| Formula | Symmetry | System | Theory | Remark | Net magnetic moment [μB/atom] |
|---|---|---|---|---|---|
| CuSiF₆ (copper fluorosilicate) | P1̄ | - | DFT (PBEsol) | - | 0.12 |
| Sr2IrO3 | - | (100) film, about 7 Å thick (on the ordered crystal's own axes), with Co for the outermost Ir | r2SCAN meta-GGA | - | 0.28 |
| TiMnFeCo | F-43m | (110) surface, 4.0 Å film | DFT (PBEsol) | doubtful | 0.60 |
| C₄MoSi₃ | Fmm2 | - | DFT (PBEsol) | - | 0.19 |
| tantalum chromium boride TaCrB₄ | P6/mmm | (112̄0) slab, film thickness 4.6 Å | HSE06 hybrid DFT | doubtful: the result may owe much to the strain of another method's geometry | 0.25 |
| tin nickel fluoride Sn₂NiF₆ | P3̄ | - | HISS | - | 0.22 |
| Cr2Ag2SbS6 | C2/m | (010) surface, 10.7 Å film | DFT (PBEsol) | - | 0.45 |
| Fe4AsPO11 | P1 | - | HSE06 hybrid DFT | not the ground state | 1.18 |
| scheelite-type europium(II) molybdate | - | (001) slab, film thickness 5.8 Å | r2SCAN meta-GGA | - | 1.17 |
| Mn2PtNi6 | C2/m | - | DFT (PBEsol) | - | 1.04 |
| manganese tin fluoride Mn₂SnF₆ | P3̄1m | - | DFT-LDA | - | 1.11 |
| Eu₂O₂S | P3̄m1 | - | PBEsol+U | - | 2.40 |
| Fe-Co-Al compound FeCo₄Al₃ | P4/mmm | (110) slab, film thickness 4.0 Å | r2SCAN meta-GGA | - | 1.13 |
| Ti-Co-Cu compound Ti₃Co₂Cu | P3̄m1 | - | DFT-LDA | - | 0.00 |
| U2O2Te | I4/mmm | (101) surface, 7.4 Å film | r2SCAN meta-GGA | - | 1.20 |
| FeN₂ (iron dinitride) | Pnnm | (010) slab, film thickness 9.1 Å | TM | - | 0.33 |